Calculated properties

compound & method & remark & enthalpy change of the reaction at 298 K [eV] \\
\hline
the reaction MoF6(g) + 3 H2(g) → Mo(s) + 6 HF(g) & ωB97M(2) with measured sublimation enthalpies & the same calculation in ωB97M-V missed its lab check & -0.22 \\
process IrH(PF$_3$)$_4$(gas) + 9/2 N$_2$O(gas) → Ir(solid) + 4 POF$_3$(gas) + 9/2 N$_2$(gas) + 1/2 H$_2$O(gas) & ωB97M(2) with measured sublimation enthalpies & the same calculation in ωB97M-V missed its lab check & -13.97 \\
reaction 2 MoOCl4(g) + 7/2 SiH4(g) → MoSi2(s) + MoO2Cl2(g) + 3/2 SiCl4(g) + 7 H2(g) & ωB97M-V with measured sublimation enthalpies and rev-vdW-DF2's formation energy of the solid & this method missed its lab check & -7.87 \\
reaction Ru(C2H5)Cp(CO)2(g) + 16 O3(g) → Ru(s) + 9 CO2(g) + 5 H2(g) + 16 O2(g) & ωB97M-V with measured sublimation enthalpies & this method missed its lab check & -64.31 \\